{"formula": "gaseous Ir(EtCp)(CO)2", "case": "name: dicarbonyl(ethylcyclopentadienyl)iridium", "xc": "ωB97M-V//ωB97X-D3(BJ)", "remark": "not checked against measurements", "vertical ionization energy [eV]": 7.46, "adiabatic ionization energy [eV]": 7.15, "adiabatic electron affinity [eV]": 0.04, "anion vertical detachment energy [eV]": 1.03}
{"formula": "amorphous InGaZnO₄ (a-InGaZnO₄)", "case": "O atom (bonded to 2 In and 1 Ga; 3.80 Å from the defect) at an O vacancy holding two H (charge +2; as one H on metal and a hydroxyl; the missing O was bonded to 3 In and 1 Zn; nearest metals In at 1.8 Å, Zn at 2.0 Å, In at 2.4 Å, In at 2.6 Å and Ga at 3.5 Å)", "xc": "LAK on r2SCAN geometries", "remark": "such values missed their lab check; a learned potential made the glass; includes a lasting rearrangement of the glass", "quadrupole coupling C_Q of ¹⁷O [MHz]": 4.49}
{"formula": "gas-phase dissociation Fe(CO)4(SMe2)⁺ → Fe(CO)3(SMe2)⁺ + CO", "xc": "ωB97M-V//ωB97X-D3(BJ)", "remark": "not checked against measurements; far from the other functionals; the double hybrid and the other functionals disagree; a ground state's spin is unsure", "dissociation energy at 0 K [eV]": 0.96}
{"formula": "freestanding anatase-phase (I41/amd) TiO₂ nanosheet with (100) faces and 8 cation layers", "case": "without adsorbed species", "xc": "r2SCAN+rVV10", "remark": "not checked against measurements; these methods wrongly put other TiO2 phases below rutile", "energy relative to the bulk rutile (P42/mnm) phase [meV per cation]": 267.6, "energy of the crystal that it was cut from relative to the bulk rutile (P42/mnm) phase [meV per cation]": -4.3}
{"formula": "the aqueous oxidation of the Si-Si bond of SiH2(OH)-Si(SiH3)2GeH3 (a cluster model of SiGe) by peracetic acid", "case": "3 further explicit waters, etchant at 1 mol/L, multistep oxidation", "xc": "LC-ωPBE-D3(BJ)/SMD//B3LYP-D4", "remark": "this method missed its lab check", "Gibbs energy of the reactant complex relative to the separated reactants (25 °C) [kJ/mol]": 20.3, "Gibbs energy of the first transition state relative to the separated reactants (Si-O forms and H transfer, 25 °C) [kJ/mol]": 83.4, "Gibbs energy of the intermediate relative to the separated reactants (adduct, 25 °C) [kJ/mol]": 75.8, "Gibbs energy of the second transition state relative to the separated reactants (Si-O forms, Si-Si breaks and O-O breaks, 25 °C) [kJ/mol]": 96.6, "Gibbs energy of the product complex relative to the separated reactants (25 °C) [kJ/mol]": -478.7}
{"formula": "amorphous Ga₂O₃ (a-Ga₂O₃)", "case": "O atom (bonded to 3 Ga; 3.30 Å from the defect) at interstitial H (charge +1; as a hydroxyl; nearest metals Ga at 2.5 Å, Ga at 2.6 Å, Ga at 2.6 Å, Ga at 3.2 Å and Ga at 3.3 Å)", "xc": "HSE06 on r2SCAN geometries", "remark": "such values missed their lab check; a learned potential made the glass", "quadrupole coupling C_Q of ¹⁷O [MHz]": 3.31}
{"formula": "Ba₂SnO₄ member of the Ruddlesden-Popper homologous series", "case": "stress-free, space group I4/mmm, the ideal Ruddlesden-Popper cell's axes a ≤ b, single domain at 0 K and fixed strain", "xc": "r2SCAN+rVV10 with PBEsol's Born charges and ε∞", "static permittivity along a": 19.2, "static permittivity along b": 19.2, "static permittivity along c": 13.0}
{"formula": "the aqueous equilibrium [Ti(OH)4(H2O)2] + C2H4O3 ⇌ [Ti(C2H3O3)(OH)3(H2O)] + 2 H2O", "case": "ligand, in any protonation state: glycolate", "xc": "DLPNO-CCSD(T)/CBS//B3LYP-D4 plus ωB97M-V/SMD solvation with no outer waters", "remark": "not checked against measurements, and ωB97M-V/SMD's mean absolute error on binding constants is 8.1 log units", "log10 of the equilibrium constant at 25 °C": 8.8}
{"formula": "P42/mnm phase of SnO₂ in which molybdenum substitutes for 3.12% of the tin atoms (8.6×10²⁰ dopants per cm³)", "case": "non-SOC calculation, ordered array of neutral impurities, host at its undoped r2SCAN lattice constants", "xc": "r²SCAN", "remark": "the same calculation in HSE06 missed its lab check; dopant states pin the Fermi level, so the carrier count is an estimate", "Fermi level above the valence band edge [eV]": 2.183, "rise of the absorption edge [eV]": 0.436}
{"formula": "one carbon atom incorporated on the cobalt sublattice of CoSi at 4.3 Å below the Co/Si-terminated (100) face", "case": "off-site relaxation of C", "xc": "RPBE on rescaled rev-vdW-DF2 geometries", "remark": "the same calculation in rev-vdW-DF2 missed its lab check on pure metals; the clean slab may be magnetic; run without spin, though it may be magnetic", "substitution energy (C taken from gaseous CH4 minus 2 H2, Co returned to ferromagnetic solid Co) [eV]": 5.83}
{"formula": "amorphous Si₃N₄, surface groups: 4.3 NH₂/nm² + 4.3 NH/nm²", "case": "reaction C5H7O2* + H* → Hacac at a full inhibitor layer of acetylacetone (enol) (bound by Hacac + NH2* → C5H7O2* + NH3; 3.4 per nm²), 1.16 nm² of surface per supercell", "xc": "transition-state theory on optB88-vdW//r2SCAN+rVV10", "remark": "r2SCAN+rVV10 missed its lab check on layers' densities and losses; a higher saddle may lie on the way; from a constrained structure, not a true saddle; its edge-sharing tetrahedra may be unusually reactive; one patch of a glass that a learned potential made; the loss may only thin the layer; the product isn't quite the equation's; the slab has a lower form; with estimated vibrations", "log10 of the net rate per site in s⁻¹, ignoring competing reactions (150 °C)": -31.8, "log10 of the net rate per site in s⁻¹, ignoring competing reactions (250 °C)": -23.2, "log10 of the net rate per site in s⁻¹, ignoring competing reactions (350 °C)": -17.3, "log10 of the net rate per site in s⁻¹, ignoring competing reactions (450 °C)": -13.0}
{"formula": "(100)-oriented Si₀.₅Ge₀.₅ with every surface dimer passivated as Si–OH and Ge–H, on alternate sides of the dimer row", "case": "etch step (*Ge)(*GeH)(*Si)Si(OH) + HF(g) → (*GeH)(*Si)SiF(OH) + *GeH (HF breaking the Si-Ge back bond), scission of the 2.39 Å bond at the Si center initially coordinated by one O (1.66 Å), one Si (2.36 Å) and two Ge (2.39, 2.47 Å), 1.22 nm² cell", "xc": "rev-vdW-DF2//r2SCAN+rVV10", "remark": "r2SCAN+rVV10 missed its lab check on barriers; one random arrangement of the alloy", "activation barrier (from the adsorbed state) [eV]": 1.61, "transition-state energy (relative to the separated reactants) [eV]": 0.93, "reverse barrier [eV]": 1.55}
{"formula": "TS2 (InCl₂(H₂O)-AsH₂ + HF, In–As cleavage, InAs cluster model, aq.)", "case": "3 further explicit waters, etchant at 1 mol/L, a path on which the metal first binds the new group; at this point: H transfer", "xc": "ωB97M-V/SMD//B3LYP-D4", "In-As Wiberg bond order (bond to the leaving group)": 0.78, "intrinsic atomic orbital charge on the central In [e]": 1.16, "intrinsic atomic orbital charge on the leaving As [e]": 0.18}
{"formula": "(101̄0) surface of AlN with one NH₂ group bound to each outermost aluminum atom and one hydrogen atom to each outermost nitrogen atom", "case": "surface N atom (bonded to H and Al, and to Hf of the adsorbate; accepting an H bond from N; level with the adsorbate-free surface's top heavy atom) beside the adsorbed product of the step N-H* + Hf(NMe2)4 → N-Hf(NMe2)3* + HNMe2, surface concentration Γ = 1.08 nm⁻²", "xc": "r2SCAN ΔSCF on r2SCAN+rVV10 geometries", "remark": "its lab check passed, but had no case like this; the product may have lower forms", "core-level N 1s binding energy (from the vacuum level of the adsorbate-free surface, calibrated to one measured line) [eV]": 400.11, "core-level N 1s binding-energy shift (relative to the substrate's own line) [eV]": -0.76, "initial-state part of the N 1s shift (relative to the substrate's own line) [eV]": -0.89, "final-state (screening) part of the N 1s shift (relative to the substrate's own line) [eV]": 0.13}
{"formula": "gas-phase dissociative ionization e⁻ + SiCpH → SiH + Cp⁺ + 2 e⁻", "xc": "PBE0-D3(BJ)//ωB97X-D3(BJ)", "remark": "not checked against measurements", "thermochemical threshold energy at 0 K [eV]": 11.37}
{"formula": "Ti-substituted Pca2₁ ZrO₂, 6.25% of cation sites", "case": "zero stress, single Zr₃₀Ti₂O₆₄ SQS, single domain, axis 1 ∥ long axis, axis 3 ∥ P (fluorite reference)", "xc": "PBEsol", "remark": "not checked against measurements", "elastic constant C44 [GPa]": 78, "elastic constant C55 [GPa]": 74, "elastic constant C66 [GPa]": 115}
{"formula": "one K atom on suspended single-layer 1H-MoS₂ with a vacancy cluster of one Mo plus its six nearest-neighbour S atoms", "case": "at its final position after adsorption", "xc": "r2SCAN+rVV10", "remark": "this method missed its lab check", "distance from the sheet's mid-plane [Å]": 2.46}
{"formula": "Mg-doped monoclinic HfO₂ (P21/c) with Mg on 6.25% of cation sites and charge-compensating vacancies on 3.12% of O sites", "case": "in-plane lattice fixed to the polar phase's (001) plane at +2% biaxial strain, most stable orientation of this phase, one Hf₃₀Mg₂O₆₂ special quasirandom structure", "xc": "r2SCAN+rVV10", "remark": "not checked against measurements", "shortest edge of the pseudocubic cell [Å]": 5.105, "middle edge of the pseudocubic cell [Å]": 5.124, "longest edge of the pseudocubic cell [Å]": 5.308}
{"formula": "gaseous RuHCl2", "xc": "r2SCAN-D4//PBE0-D3(BJ)", "energy of the broken-symmetry doublet relative to the quartet [kJ/mol]": 51.3}
{"formula": "amorphous In-Ga-Zn oxide (In:Ga:Zn = 1:4:1)", "case": "O atom (bonded to 2 Ga and 2 Zn at 1.93 to 2.10 Å), defect-free, quenched sample 2", "xc": "LAK on r2SCAN geometries", "remark": "such values missed their lab check; a learned potential made the glass", "quadrupole coupling C_Q of ¹⁷O [MHz]": -2.57}
{"formula": "EI fragmentation SnCl₃(NCO) + e⁻ → [NCO]⁺ + SnCl₃ + 2e⁻ (gas phase)", "xc": "r2SCAN-D4//ωB97X-D3(BJ)", "remark": "not checked against measurements", "thermochemical threshold energy at 0 K [eV]": 15.02}
{"formula": "gas-phase reaction Al(NH2)(NMe2)2 → Al(NH2)(NMe2) + NMe2", "xc": "a collision-limit estimate on ωB97M(2)//PBE0-D3(BJ)", "remark": "not checked against measurements", "log10 of an upper bound on the high-pressure rate constant in s⁻¹ (200 °C)": -22.5, "log10 of an upper bound on the high-pressure rate constant in s⁻¹ (300 °C)": -15.1, "log10 of an upper bound on the high-pressure rate constant in s⁻¹ (400 °C)": -9.9}
{"formula": "tantalum(V) nitride (Ta₃N₅)", "sg": "Cmcm", "case": "molybdenum incorporated on the tantalum sublattice (Mo_Ta), 8f position, CN = 6 (N), average neighbour distance 2.09 Å", "xc": "DD-RSH-CAM", "highest stable charge [e]": 1, "lowest stable charge [e]": -1}
{"formula": "amorphous HfO₂ capacitor with TiN(001) electrodes", "case": "Hf atom (bonded to 6 O at 1.99 to 2.33 Å and 1 N at 2.42 Å; 2.6 Å into the amorphous HfO2 from the electrode's outer plane) in a stack", "xc": "LAK ΔSCF on r2SCAN geometries", "remark": "atoms' shifts narrowly missed their lab check; one small model of the interface; the stack has a lower, rebuilt form; a final state screened by an electron from the metal, up to 1 eV under the poorly screened one; the oxide's binding energies are probably too high", "difference of the Hf 4f binding energy from that of gaseous HfF4 (the solid's counted from the Fermi level, and the gas's from the vacuum level) [eV]": -7.84}
{"formula": "bare Au(111) surface", "case": "ordered monolayer of the phosphonic acid C18H39O3P (R-PO(OH)2 → RPO3H* + ½ H2, R = octadecyl), 1-molecule cell, 4.58 molecules/nm²", "xc": "rev-vdW-DF2", "remark": "without the herringbone reconstruction", "number of gauche bonds in the tails [per cell]": 0, "mean number of bonds to the surface [per molecule]": 2, "mean bond length from the molecule's O to the surface's Au [Å]": 2.27}
{"formula": "Mo₆TlS₈", "sg": "R3̄", "case": "structure optimized with r2SCAN", "xc": "HSE06 + Boltzmann transport with a constant mean free path", "remark": "the same calculation in r2SCAN missed its lab check", "apparent carrier density from the size of the mean Hall coefficient at 295 K [×10²² cm⁻³]": 0.759, "Hall mobility at 295 K per nm of mean free path [cm²/(V s)]": 2.11}
{"formula": "Ni-site Ru in amorphous Ni₅₅W₄₅", "case": "averaged over the different sites", "xc": "r²SCAN", "remark": "not checked against measurements; a learned potential made the glass; sites were chosen for an easy hop of the host's atom", "binding energy to a neighbouring Ni vacancy (positive if they attract) [eV]": -0.01}
{"formula": "isolated neutral Na–As diatomic system", "case": "lowest-energy state found, with respect to the isolated atoms", "xc": "scalar-relativistic MP2", "remark": "not checked against measurements", "interaction energy (1.1 Å apart) [eV]": 38.27, "interaction energy (1.2 Å apart) [eV]": 25.91, "interaction energy (1.3 Å apart) [eV]": 18.08, "interaction energy (1.4 Å apart) [eV]": 12.93, "interaction energy (1.5 Å apart) [eV]": 9.404, "interaction energy (1.6 Å apart) [eV]": 6.936}
{"formula": "aqueous cleavage of the Si-O bond of Si(CH2NH2)(OH)2-OSiH3 (a cluster model of a low-k film or a silane's monolayer) by HF with H3O⁺", "case": "associative route in 1 M pre-associated etchant with 3 extra explicit solvent waters", "xc": "ωB97M-V/SMD//B3LYP-D4", "remark": "this method missed its lab check; the change with temperature is unreliable", "Gibbs energy barrier at 80 °C (largest rise from the reactants or any minimum reached first) [kJ/mol]": 22.9, "log10 of the Eyring rate per bond in s⁻¹ (80 °C, 1 mol/L of preassociated etchant)": 9.5}
{"formula": "the aqueous cleavage of the Si-H bond of Si(SiH3)3-H (a cluster model of silicon) by HF with HCl", "case": "3 further explicit waters, etchant at 1 mol/L, its parts already together, direct path with no adduct", "xc": "ωB97M-V/SMD//B3LYP-D4", "remark": "this method missed its lab check", "Gibbs energy barrier at 25 °C (largest rise from the reactants or any minimum reached first) [kJ/mol]": 97.9, "log10 of the Eyring rate per bond in s⁻¹ (25 °C, 1 mol/L of preassociated etchant)": -4.4}
{"formula": "W-site Ir in amorphous Ni₅₅W₄₅", "case": "averaged over the different sites", "xc": "r²SCAN", "remark": "a learned potential made the glass", "Bader charge of Ir [e]": -1.05, "Bader volume of Ir [Å³]": 18.1, "magnetic moment of Ir [μB]": 0.0, "distance from Ir to its nearest atom [Å]": 2.54}
{"formula": "the gas-phase reaction VO(NEt2)3 → VO(NEt2)2 + NEt2", "xc": "a collision-limit estimate on r2SCAN-D4//PBE0-D3(BJ)", "remark": "not checked against measurements", "log10 of an upper bound on the high-pressure rate constant in s⁻¹ (200 °C)": -10.4, "log10 of an upper bound on the high-pressure rate constant in s⁻¹ (300 °C)": -4.9, "log10 of an upper bound on the high-pressure rate constant in s⁻¹ (400 °C)": -1.0}